Simulation summary

Task: estimate the r2SCAN result for Y2Zr3Rh2 in C2/m.
Answer: ħω_p 2.78 eV, Fermi velocity v_F (rms) 2.68 ×10⁵ m/s, bulk resistivity × electron mean free path 18.5 ×10⁻¹⁶ Ω m², minimum unscreened plasma frequency 2.18 eV, plasma frequency along the direction where it is highest 3.07 eV and ρλ product along the best axis 15.5 ×10⁻¹⁶ Ω m²

Task: estimate the r2SCAN result for Ba5AgAu in P21/m.
Answer: ħω_p 1.39 eV, Fermi velocity v_F (rms) 2.03 ×10⁵ m/s, bulk resistivity × electron mean free path 54.6 ×10⁻¹⁶ Ω m², minimum unscreened plasma frequency 1.29 eV, plasma frequency along the direction where it is highest 1.50 eV and ρλ product along the best axis 46.6 ×10⁻¹⁶ Ω m²

Q: What does r2SCAN give for Ba5Ge4 in C2/m?
A: The ħω_p is 0.90 eV, the Fermi velocity v_F (rms) is 2.41 ×10⁵ m/s, the bulk resistivity × electron mean free path is 166 ×10⁻¹⁶ Ω m², the minimum unscreened plasma frequency is 0.68 eV, the plasma frequency along the direction where it is highest is 1.02 eV and the ρλ product along the best axis is 132 ×10⁻¹⁶ Ω m².

Q: What does r2SCAN give for Y8Sn5Ge in I-4?
A: The ħω_p is 0.66 eV, the Fermi velocity v_F (rms) is 2.43 ×10⁵ m/s, the bulk resistivity × electron mean free path is 371 ×10⁻¹⁶ Ω m², the minimum unscreened plasma frequency is 0.65 eV, the plasma frequency along the direction where it is highest is 0.66 eV and the ρλ product along the best axis is 371 ×10⁻¹⁶ Ω m².

Task: estimate the r2SCAN result for Sc6RuGe2 in P-62m.
Answer: ħω_p 1.67 eV, Fermi velocity v_F (rms) 2.01 ×10⁵ m/s, bulk resistivity × electron mean free path 39.8 ×10⁻¹⁶ Ω m², minimum unscreened plasma frequency 1.37 eV, plasma frequency along the direction where it is highest 2.15 eV and ρλ product along the best axis 26.0 ×10⁻¹⁶ Ω m²

Q: What does r2SCAN give for MgRh2Zn in P4/mmm?
A: The ħω_p is 6.45 eV, the Fermi velocity v_F (rms) is 6.93 ×10⁵ m/s, the bulk resistivity × electron mean free path is 8.46 ×10⁻¹⁶ Ω m², the minimum unscreened plasma frequency is 6.20 eV, the plasma frequency along the direction where it is highest is 6.91 eV and the ρλ product along the best axis is 7.08 ×10⁻¹⁶ Ω m².

Q: What does r2SCAN give for Sc4RhInGa2 in R-3m?
A: The ħω_p is 3.58 eV, the Fermi velocity v_F (rms) is 4.56 ×10⁵ m/s, the bulk resistivity × electron mean free path is 18.6 ×10⁻¹⁶ Ω m², the minimum unscreened plasma frequency is 3.58 eV, the plasma frequency along the direction where it is highest is 3.59 eV and the ρλ product along the best axis is 18.5 ×10⁻¹⁶ Ω m².

Q: What does r2SCAN give for TbPtSn in P-62m?
A: The ħω_p is 2.88 eV, the Fermi velocity v_F (rms) is 4.91 ×10⁵ m/s, the bulk resistivity × electron mean free path is 29.9 ×10⁻¹⁶ Ω m², the minimum unscreened plasma frequency is 2.26 eV, the plasma frequency along the direction where it is highest is 3.84 eV and the ρλ product along the best axis is 16.7 ×10⁻¹⁶ Ω m².